DFT results

Compound  Space group  System  Method  Remark  Result  expt.
TiV2N (titanium vanadium nitride)  No. 129  -  PET-MAD-S 1.6 (machine-learned potential)  without LO-TO splitting  top optical phonon 634 cm-1  -
1T-palladium diselenide  -  -  PBEsol+DMFT  -  largest lasting moment of a d shell in the paramagnet 0.044 μB; largest instantaneous moment of a d shell 0.953 μB; mass enhancement of the quasiparticles 1.034  -
YZrPSe  R3m  neutral P vacancy, 28-atom cell  DFT (PBEsol)  -  density of states within about 0.4 eV of the Fermi level 0.476 states/eV per atom  -
ZrNiSi  P63mc  (11-20) surface, 8.0 Å film  v2-sregTM  -  work function 4.17 eV  -
BaAg4As2 (barium silver arsenide)  No. 136  (001) slab, 4.3 Å film  HISS  -  ionization energy 3.33 eV  -
C15 Cr2Nb  No. 227  Sb_Nb, 1 in 8  optB88-vdW  -  substitution energy 0.50 eV  -
LiNbO3-type zinc metagermanate  No. 161  S_O, 1 in 24  hybrid DFT (HSE06)  -  calculated widest gap near the Fermi level 2.738 eV; calculated gap between filled and empty levels 2.738 eV  -
Sr-Y-Au-Zn compound SrYAu2Zn2  No. 164  (11-20) slab, 4.5 Å film  PET-OMAD-S (machine-learned potential)  -  surface energy 0.99 J/m2  -
RbCrI3 (rubidium chromium iodide)  No. 2  -  hybrid DFT (HSE06)  -  largest spin moment on one atom 3.716 μB  -
In6N4PAs  No. 156  C_N (site 3 of 4), 1 in 12  MACE-MPA-0 (machine-learned potential)  -  substitution energy 1.68 eV  -
GeSi8C  No. 160  -  DFT (r2SCAN)  -  density of states within about 0.4 eV of the Fermi level 0.055 states/eV per atom  -
W3Ta2S8Se2  No. 8  sheet, 1 layer  BEEF-vdW  -  electron affinity 5.72 eV  -
MgCdHg2Te4 (magnesium cadmium mercury telluride)  No. 121  Zn_Hg, 1 in 8  SevenNet-l3i5 (machine-learned potential)  -  substitution energy -0.56 eV  -
SrBi2O6 (strontium bismuth oxide)  No. 162  Ru_Bi, 25% Ru  GW (G₀W₀@r²SCAN)  -  calculated widest gap near the Fermi level 1.393 eV; calculated gap between filled and empty levels 1.393 eV  undoped SrBi2O6 (P-31m): optical gap 2.0 eV (diffuse reflectance)
In2MgSiO6  No. 87  -  rMS-RPBEl  -  volume 10.4 Å³/atom  -
pseudobrookite-type TiSc2O5(001)  -  5.0 Å film  r²SCAN+D3(BJ)  -  electron affinity 1.55 eV  -
CaB2NbO6  R-3  neutral B interstitial, 40-atom cell, from the pure elements  OFR2  doubtful: it includes the strain energy of another functional's geometry  defect formation energy 1.13 eV  -
KNa2CrO4 (potassium sodium chromium oxide)  No. 121  -  PET-OMat-S (machine-learned potential)  -  bulk modulus 40 GPa  -
Sr-Pt compound Sr3Pt  No. 149  K_Sr, 1 in 18  r²SCAN+SOC  doubtful: it includes the strain energy of another functional's geometry  substitution energy 0.97 eV  -
Sc6MnZnN2  R32  -  PBEsol+DMFT  -  largest lasting moment of a d shell in the paramagnet 3.330 μB; largest instantaneous moment of a d shell 3.515 μB  -
rubidium tetrachlorochromate(II) (Rb2CrCl4)  No. 139  (100) slab, 12.4 Å film  hybrid DFT (HSE06)  doubtful  electron affinity 2.91 eV  -
Cu-Ag-Al compound CuAg4Al4  No. 139  -  DFT (PBEsol)  -  volume 15.5 Å³/atom  -
Cd4SSe3  No. 6  Se_Cd^× (site 5 of 8), 32-atom cell  DFT (r2SCAN)  -  mean outward shift of the defect site's first shell of neighbours 0.049 Å; largest shift of a host atom 0.167 Å  -
VNb4O12  P1  -  HISS  -  calculated gap between filled and empty levels 4.242 eV; largest spin moment on one atom 0.821 μB  -